HSE06-D3(BJ)//r2SCAN+rVV10 run on clean silicon (001) 2×1 surface under an equibiaxial in-plane strain of +3.0%, reaction Si2H6(g) → SiH3* + SiH3* (dissociative adsorption; the two halves go to facing atoms of two dimer rows) at whichever two nearby dimer atoms give the lowest path (bare Si and bare Si), slab model with a 2.51 nm² lateral cell (remark: not checked against measurements; a bare dimer is flat rather than buckled in some state; its electronic state is in doubt; on this stretched face a flat dimer may be lower) finished: adsorption energy of the reactant before it reacts (negative values mean binding) = -0.81 eV, E(product) − E(separated reactants) = -2.58 eV
HSE06-D3(BJ)//r2SCAN+rVV10 run on β-Si₃N₄(0001) terminated with 6.0 NH₂ and 6.0 NH groups per nm², reaction N-H* + SiH2Cl2 → N-SiH2Cl* + HCl (first ligand exchange), slab model with a 1.50 nm² lateral cell (remark: not checked against measurements) finished: adsorption energy of the reactant before it reacts (negative values mean binding) = -0.72 eV, reaction energy with both reactants and products at infinite separation = -0.06 eV, overall reaction energy at the best site found, separated reactants to separated products = -0.16 eV, reaction energy ΔE, separated reactants → adsorbed products (before desorption) = -0.78 eV, desorption energy of the volatile product = 0.72 eV
HSE06-D3(BJ)//r2SCAN+rVV10 with a CCSD(T) cluster correction run on hydroxylated α-quartz SiO₂(0001) (9.7 geminal silanols/nm²), etch step (*O)2SiF2 + CH2F2(g) → (*O)SiF3 + *OCH2F (CH2F2 breaking the Si-O back bond), simulation box with 1.44 nm² in-plane area (remark: not checked against measurements) finished: ΔE_ads prior to reaction (< 0 when bound) = -0.33 eV, energy change on forming the product from the separated reactants = 1.48 eV
r2SCAN+rVV10 run on 2×1-reconstructed Si(001), otherwise H-terminated, reaction SiHCl3(g) → SiCl3* + H* (dissociative adsorption; SiCl3 goes to the Si atom and H to the Ge atom) at the two atoms of one dimer (bare Si and bare Ge), slab model with a 2.36 nm² lateral cell (remark: not checked against measurements) finished: adsorption energy of the reactant before it reacts (negative values mean binding) = -0.39 eV, E(product) − E(separated reactants) = -2.19 eV
r2SCAN+rVV10 run on amorphous HfO₂ with 6.7 OH groups per square nanometer, reaction O-H* + AlCl3 → O-AlCl2* + HCl (first ligand exchange), slab model with a 1.19 nm² lateral cell (remark: not checked against measurements; a more strongly bound state lies off this path; one patch of a glass that a learned potential made) finished: adsorption energy of the reactant before it reacts (negative values mean binding) = -2.78 eV